{"formula": "Si(111), with one H on each top Si atom", "case": "etch step (*Si)3Si• + IF5(g) → (*Si)3SiF + IF4(g) (the dangling bond taking F from IF5), 1.15 nm² cell", "xc": "r2SCAN+rVV10", "remark": "so low a frequency is only rough", "lower bound on the transition state's imaginary frequency [cm-1]": 137}
{"formula": "Ge(110), with one H on each top Ge atom", "case": "etch step (*Ge)(*GeH)2Ge• + CCl4(g) → (*Ge)(*GeH)2GeCl + CCl3(g) (the dangling bond taking Cl from CCl4), 1.36 nm² cell", "xc": "r2SCAN+rVV10", "remark": "so low a frequency is only rough", "lower bound on the transition state's imaginary frequency [cm-1]": 42}
{"formula": "hydroxylated wurtzite ZnO(10-10), with 3.0 terminal OH, 3.0 bridging OH and 3.0 H2O per nm²", "case": "etch step *Zn + *OH + HF(g) → *Zn-F + H2O(g) (HF turning OH into H2O), 1.34 nm² slab model", "xc": "r2SCAN+rVV10", "remark": "so low a frequency is only rough", "lower bound on the transition state's imaginary frequency [cm-1]": 101}
{"formula": "bare GaP(110)", "case": "etch step *GaCl + Cl2(g) → *GaCl-Cl + Cl (on 1 P), where Cl is shared with Ga (Cl2 splitting its Cl-Cl bond; once the site has reacted with 1 Cl2), 1.25 nm² cell", "xc": "r2SCAN+rVV10", "remark": "the molecule first splits at other atoms; the saddle covers only a later part of the step; so low a frequency is only rough", "lower bound on the transition state's imaginary frequency [cm-1]": 80}
{"formula": "bare monoclinic WO3(001)", "case": "etch step HCl(g) → Cl (on 1 W) + H (on 1 O) (HCl splitting its H-Cl bond, starting over W and O), 1.08 nm² cell", "xc": "r2SCAN+rVV10", "lower bound on the transition state's imaginary frequency [cm-1]": 254}
{"formula": "β-Si3N4(0001) (NH2: 6.0/nm², NH: 6.0/nm²)", "case": "reaction N-Zr(NMe2)3* + NH3 + NH3 → N-Zr(NH2)(NMe2)2* + HNMe2 + NH3 (co-reactant's ligand exchange; following N-H* + Zr(NMe2)4 → N-Zr(NMe2)3* + HNMe2; the grafted Zr is bonded to one NH and one NH2 of the surface), lateral cell size 1.50 nm²", "xc": "r2SCAN+rVV10", "lower bound on the transition state's imaginary frequency [cm-1]": 375}
{"formula": "clean m-HfO2(-111)", "case": "reaction SiH3(NiPr2) → SiH3* + NiPr2* (dissociative adsorption), lateral cell size 1.31 nm²", "xc": "r2SCAN+rVV10", "remark": "so low a frequency is only rough", "lower bound on the transition state's imaginary frequency [cm-1]": 45}
{"formula": "α-cristobalite SiO2(101) with a single-silanol density of 4.9 nm⁻²", "case": "reaction O-Si(SiCl3)Cl2* + N2H4 → O-Si(SiCl3)Cl(NHNH2)* + HCl (co-reactant's ligand exchange; following O-H* + Si2Cl6 → O-Si(SiCl3)Cl2* + HCl; the grafted Si is bonded to one O of the surface; SiCl3 = trichlorosilyl), lateral cell size 1.63 nm²", "xc": "r2SCAN+rVV10", "remark": "the saddle covers only part of the step; so low a frequency is only rough", "lower bound on the transition state's imaginary frequency [cm-1]": 60}